* a shorted capacitor of polar (Pca21) Hf0.5Zr0.5O2 (111) between Ru(0001) electrodes, 6 cation planes thick, ordered alloy, hcp Ru strained to fit the film, abrupt single-domain model, polarization counted from cubic fluorite, with V in place of all the outermost cations and 1/2 O added for each outermost cation at its top interface: PBEsol with a finer k-mesh on r2SCAN+rVV10 geometries (remark: not checked against measurements) excess energy of the P↑ state over the P↓ state -0.46 J/m^2
* shorted capacitor of wurtzite Al0.67Sc0.33N (0001) on Pt(111) and under Hf-ended HfN(111), 8 cation planes thick, ordered alloy with zigzag chains of the rarer cation, fcc Pt and rock-salt HfN strained to fit the film, abrupt single-domain model: PBEsol on r2SCAN+rVV10 geometries (remark: not checked against measurements) excess energy of the P↑ state over the P↓ state 2.07 J/m^2
* wurtzite AlN(0001) film sandwiched between Ti-terminated TiN(111) electrodes under short-circuit conditions, 8 cation planes thick, rock-salt TiN strained to fit the film, abrupt single-domain model, with 1/3 N removed for each outermost cation at its top interface: r2SCAN+rVV10 (remark: not checked against measurements) excess energy of the P↑ state over the P↓ state 0.12 J/m^2, top-electrode voltage that equalises the energies of the two polarisation states (to first order) -0.04 V
* short-circuited TiN(111)/Hf0.5Zr0.5O2(001)/TiN(111) capacitor with a polar Pca2_1 film and Ti-terminated electrodes, 8 cation planes thick, ordered alloy, rock-salt TiN strained to fit the film, abrupt single-domain model, polarization counted from cubic fluorite, with Y in place of all the outermost cations and 1/2 O removed for each outermost cation at its top interface: spin-polarized r2SCAN+rVV10 on geometries relaxed without spin (remark: not checked against measurements) excess energy of the P↑ state over the P↓ state -0.61 J/m^2
* MFM capacitor at V = 0 (film: Pca21 Hf0.5Zr0.5O2 (001), both electrodes: W (110)), 8 cation planes thick, ordered alloy, bcc W strained to fit the film, single domain, polarization counted from cubic fluorite, with Ga in place of all the outermost cations and 1/2 O removed for each outermost cation at its top interface: PBEsol with a finer k-mesh on r2SCAN+rVV10 geometries (remark: not checked against measurements; an interface reacted) excess energy of the P↑ state over the P↓ state -1.21 J/m^2
* MFM capacitor of tetragonal (P4mm) PbZr0.5Ti0.5O3 (001) with its Co-terminated CoAl(001) top and bottom electrodes shorted, 16 cation planes thick, ending in (Zr,Ti)O2 below and PbO above, ordered alloy, CsCl-type CoAl strained to fit the film, abrupt single-domain model: r2SCAN+rVV10 (remark: not checked against measurements; an energy is sensitive to spin) excess energy of the P↑ state over the P↓ state 0.16 J/m^2
* short-circuited Ag(001)/PbZr0.5Ti0.5O3(001)/Ag(001) capacitor with a tetragonal P4mm film, 16 cation planes thick, ending in (Zr,Ti)O2 below and PbO above, ordered alloy, fcc Ag strained to fit the film, single domain: RPBE on r2SCAN+rVV10 geometries (remark: not checked against measurements; an interface reacted) excess energy of the P↑ state over the P↓ state -1.45 J/m^2
* wurtzite Al0.67Sc0.33N(0001) film sandwiched between Ti-terminated TiN(111) electrodes under short-circuit conditions, 8 cation planes thick, ordered alloy with zigzag chains of the rarer cation, rock-salt TiN strained to fit the film, abrupt single-domain model, with Sc in place of all the outermost cations at its top interface: PBEsol on r2SCAN+rVV10 geometries (remark: not checked against measurements; the electrode is strained by up to 5.6%) excess energy of the P↑ state over the P↓ state 0.49 J/m^2